Calculated properties

Q: What does HSE06 hybrid DFT give for a neutral Te monovacancy (site 2 of 4) in TiMo3Te8 (space group Cm, monoclinic) (24-atom host supercell, chemical potentials taken from the elemental phases) (remark: doubtful: it includes the strain energy of another functional's geometry)?
A: The ΔE_f is 3.22 eV.

Task: estimate the DFT (PBEsol) result for HfUN2 (space group P4/mmm, tetragonal).
Answer: density of states within about 0.4 eV of the Fermi energy 0.886 states/eV per atom, polycrystalline shear modulus in the Voigt-Reuss-Hill approximation 136.8 GPa, Hill Young's modulus E_H 350.6 GPa, ΔE_mix vs. Fm-3m UN and Fm-3m HfN -16.61 meV/atom, ν (Hill average) 0.281 and speed of sound (longitudinal, polycrystalline) 5.544 km/s

Task: estimate the HSE06 hybrid DFT result for Al at the Pb position in orthorhombic cesium lead trichloride (space group Pnma, orthorhombic) (doped with 25% aluminum).
Answer: computed gap between the highest occupied and lowest unoccupied levels 0.000 eV

Task: estimate the HISS result for HfTa2SnSe8 (space group P2/m, monoclinic).
Answer: density of states within about 0.4 eV of the Fermi energy 0.159 states/eV per atom